Simulation summary

We ran HSE06 on a (11-20) slab of La4InGa3 (space group #166) (t_film = 5.3 Å) (remark: doubtful: it includes the strain energy of another functional's geometry) and found that its surface energy σ is 0.85 J m-2.
We ran HSE06 on Bi3As5Se12 (space group #6) and found that its density ρ is 5.642 g/cc, its mean nearest-neighbour distance is 2.512 Å, its a-axis lattice constant is 11.23 Å, its b is 3.852 Å, its lattice parameter c is 13.27 Å and its cell angle beta (conventional cell) is 90.18 deg.
When Ta8Cr (space group #139) is calculated with r2SCAN, the near-Fermi-level density of states (DOS, window half-width ≈ 0.2 eV) is 1.222 states/eV per atom.
We ran r2SCAN on the (10-10) surface of PdNiGe (space group P-62m) (16.1 Å film) and found that its surface energy σ is 1.61 J m-2.
When Sb substituting for S in 1T-PtS2 (space group P-3m1) (1 in 18) is calculated with r2SCAN+D3(BJ) (remark: doubtful: the k-mesh, or the interpolation on it, may be too coarse), the lattice parameter c is 5.033 Å and the relative variation of the volume per atom is -0.883 %.
When a (100) slab of KHSe3 (space group #2) (t_film = 12.6 Å) is calculated with PBEsol+D3(BJ), the electron affinity (EA) is 3.76 eV.
We ran WC on LaCdIn2Al4 (space group #123) and found that its near-Fermi-level density of states (DOS, window half-width ≈ 0.4 eV) is 0.390 states/eV per atom.
We ran r2SCAN+D3(BJ)-ATM on a (010) slab of Rb3Li2I5 (space group #71) (t_film = 12.2 Å) and found that its electron affinity (EA) is 1.54 eV.